The reaction Mo(PhEt)2 → C16H19Mo* + H* (by C-H scission, on the surface's metal atoms; Mo(PhEt)2 = bis(ethylbenzene)molybdenum) at a full inhibitor layer of pyridine (bound by pyridine → C5H4N* + ½ H2; 4.5 per nm²) on clean TiN(100) (1.78 nm² slab cell, gas phase at 10 Pa) was studied in transition-state theory on rev-vdW-DF2//r²SCAN+rVV10 (remark: not checked against measurements; a structure isn't fully relaxed; its electronic state is in doubt; other bonds change too; the inhibitors move aside, over an unknown barrier; with estimated vibrations), where its log10 of the probability of reaction per gas-surface collision at 250 °C equals -25.0.